According to PET-OMat-S (machine-learned potential), Au substituting for Ag (site 1 of 3) in Pt3Ag5 in R-3m (1 in 20) has a substitution energy of -0.06 eV.
At the PBEsol level, a hafnium substitutional on niobium (site 3 of 4) in Ta2Nb4As3P3 in P1 (1 of 16 replaced) (remark: doubtful: it relaxed to a cell whose proportions differ from the given one's by over 8%) shows a substitution energy of -0.25 eV.
According to PBEsol, a rhodium substitutional on titanium in Ba2TiO4 in P21/c (1 of 4 replaced) has a substitution energy of 8.99 eV.
At the PET-OMat-S (machine-learned potential) level, Li substituting for Ag in Ca2AgAl7 in P4mm (1 in 4) shows a substitution energy of 0.57 eV.
At the BEEF-vdW level, a tin substitutional on arsenic in SrIr2As2 in I4/mmm (1 of 10 replaced) shows a substitution energy of 0.47 eV.
At the TM level, a tungsten substitutional on scandium in SrScPt2In in I-4m2 (1 of 5 replaced) (remark: doubtful: it includes the strain energy of another functional's geometry) shows a substitution energy of 3.11 eV.
At the PBEsol level, a zirconium substitutional on yttrium (3-fold site) in Y2PTe in R3m (1 of 14 replaced) shows a substitution energy of 0.80 eV.
At the HSE06 level, a nickel substitutional on iron (site 2 of 3) in Fe3Co in C2/m (1 of 24 replaced) (remark: doubtful: it includes the strain energy of another functional's geometry) shows a substitution energy of 0.13 eV.
According to PET-OMAD-S (machine-learned potential), a silicon substitutional on germanium in wurtzstannite Cu2HgGeS4 (1 of 4 replaced) has a substitution energy of -0.83 eV.
According to optPBE-vdW, an antimony substitutional on bismuth in La4Bi2AsN2 in C2/m (1 of 6 replaced) (remark: doubtful: it includes the strain energy of another functional's geometry) has a substitution energy of -0.18 eV.
According to r2SCAN, S substituting for Sb in Ba4SbBiO in I4mm (1 in 5) (remark: doubtful) has a substitution energy of -0.57 eV.
At the r2SCAN level, a platinum substitutional on lead in pyrite-type PbO2 (1 of 8 replaced) shows a substitution energy of 1.16 eV.